Computed values

According to scalar-relativistic r2SCAN, an isolated system of one neutral boron atom and one neutral manganese atom (lowest-energy state found, μ > 0 for Mn(δ+) polarity) has a dipole moment function μ(R) at R = 0.8 Å of -0.47 D, a dipole moment function μ(R) at R = 0.9 Å of -0.22 D, a dipole moment function μ(R) at R = 1 Å of 1.58 D, a dipole moment function μ(R) at R = 1.1 Å of 2.71 D, a dipole moment function μ(R) at R = 1.2 Å of 3.33 D and a dipole moment function μ(R) at R = 1.3 Å of 3.60 D.
According to r2SCAN+rVV10//rev-vdW-DF2, cyclo[CH2CH2CH2CH2CHCH] adsorbed on Mo(110) (remark: the same calculation in rev-vdW-DF2 missed its lab check on binding energies) has a harmonic Gibbs free energy of adsorption at 10 Pa and 200 °C of -0.75 eV, a harmonic Gibbs free energy of adsorption at 10 Pa and 300 °C of -0.48 eV and a harmonic Gibbs free energy of adsorption at 10 Pa and 400 °C of -0.20 eV.
According to PBE0-D3(BJ)//ωB97X-D3(BJ), the gas-phase dissociative ionization e⁻ + W(iPr)Cl5 → W(iPr)Cl4 + Cl⁺ + 2 e⁻ (remark: not checked against measurements) has a thermochemical threshold at 0 K of 14.93 eV.
At the scalar-relativistic LDA level, an isolated system of one neutral rubidium atom and one neutral antimony atom (head-on approach along the lowest potential curve found, at the stated c.m. energy) (remark: not checked against measurements) shows a minimum approach distance at an energy of 1 eV of 2.338 Å, a minimum approach distance at an energy of 3 eV of 2.108 Å, a minimum approach distance at an energy of 10 eV of 1.820 Å, a minimum approach distance at an energy of 30 eV of 1.535 Å, a minimum approach distance at an energy of 100 eV of 1.215 Å and a minimum approach distance at an energy of 300 eV of 0.939 Å.